DFT results

* amorphous InGaZnO4 (cooled at 270 K/ps), Zn atom (bonded to 4 O; 3.59 Å from the defect) at interstitial H (charge +1; as a hydroxyl; nearest metals Zn at 2.3 Å, In at 2.6 Å, Ga at 2.6 Å, Zn at 2.7 Å and In at 3.0 Å): r2SCAN (remark: such values missed their lab check; a learned potential made the glass) C_Q (e²qQ/h) of ⁶⁷Zn 16.7 MHz, EFG asymmetry parameter η 0.54
* a-In-Zn-O (cation ratio In:Zn = 1:3), Zn atom (bonded to 4 O; 3.52 Å from the defect) at an O vacancy holding one H (charge -1; as H on metal; the missing O was bonded to 1 In and 3 Zn; nearest metals Zn at 1.5 Å, Zn at 1.8 Å, In at 2.0 Å, Zn at 2.5 Å and Zn at 3.1 Å): LAK on r²SCAN geometries (remark: such values missed their lab check; a learned potential made the glass; it may ionize in a larger cell; metals trap two of the electrons, and in HSE06 such forms are almost never as stable as charge +1) C_Q (e²qQ/h) of ⁶⁷Zn 47.4 MHz
* non-crystalline In–Ga–Zn oxide with [In]:[Ga]:[Zn] = 1:3:6, Zn atom (bonded to 5 O; 3.89 Å from the defect) at interstitial H (charge -1; as H on metal; nearest metals Zn at 1.7 Å, Zn at 1.7 Å, Zn at 2.9 Å, Ga at 3.0 Å and Zn at 3.3 Å): LAK on r²SCAN geometries (remark: such values missed their lab check; a learned potential made the glass; usually not the lowest form at this charge; includes a lasting rearrangement of the glass) C_Q (e²qQ/h) of ⁶⁷Zn 8.2 MHz